Simulation summary

crystal & symmetry & theory & result \\
\hline
BaNb3S6 & P63/mcm & r2SCAN meta-GGA & Nb–S nearest-neighbor distance 2.48 Å; Ba–S nearest-neighbor distance 3.12 Å \\
AlGeBr$_{5}$ & Cc, No. 9 & r²SCAN+rVV10 & effective mass of electrons in the [10$\bar{1}$] direction 0.35 m₀; electron effective mass along the b axis 2.8 m₀; electron mass 7° off the [101] direction 4.2 m₀ \\
RbK2BiSe3 & P2_13, No. 198 & r²SCAN+rVV10 & shear modulus of elasticity 9.5 GPa; tensile modulus 24.0 GPa; Poisson coefficient 0.26; theoretical density 4.27 g/cm3; bulk modulus 16.8 GPa; universal anisotropy 0.29 \\
CaAg3Al2 & Cmmm & r2SCAN meta-GGA & density of states at the Fermi level 0.32 per eV per atom \\
francium copper protactinium sulfide FrCuPaS$_{3}$ & Cmcm, No. 63 & r²SCAN+rVV10 & atomic volume 27.2 Å^3/atom \\
cesium calcium plutonium oxide Cs$_{4}$CaPu$_{3}$O$_{12}$ & Im$\bar{3}$m, No. 229 & r2SCAN meta-GGA & E$_{f}$ -2.58 eV atom⁻¹ \\
potassium europium palladium oxide KEuPdO$_{3}$ & C2/m, No. 12 & r2SCAN meta-GGA & μ$_{0M}$ 0.77 T \\
La-Co-Ni compound La$_{12}$Co$_{6}$Ni & Im$\bar{3}$, No. 204 & r2SCAN meta-GGA & n(Ni 3d) per atom summed over filled states 8.9; occupied Ni 3d band centre relative to E$_{F}$ -1.00 eV \\